Calculated properties

According to r²SCAN, Sr2Mg3Zn (P63/mmc, No. 194) has a V/N of 28.5 Å³/atom.